DFT results

Task: estimate the SevenNet-0 (machine-learned potential) result for BaSrO4 (space group C2/m).
Answer: polycrystalline shear modulus in the Voigt-Reuss-Hill approximation 23.53 GPa, polycrystalline Young's modulus (Hill) 61.81 GPa, polycrystalline Poisson's ratio ν (Hill average) 0.313, longitudinal sound speed in the polycrystalline material 4.208 km/s, transverse elastic wave velocity in the polycrystal 2.194 km/s and θD from elastic constants 287.9 K